* tetragonal Cu1 Ta1 Zn2 (#99), (110) slab, 5.9 Å thick: r2SCAN+D3(BJ) work function 4.39 eV
* SrPt2GaAl (I-4m2), (100) surface, 8.4 Å film: DFT (PBEsol) work function 3.66 eV
* tetragonal Ca1 Sr5 (#123), (110) slab, 13.1 Å thick: DFT (PBEsol) work function 2.57 eV
* Rh5Cu (C2/m), (100) surface, 11.9 Å film: DFT (PBEsol) work function 4.57 eV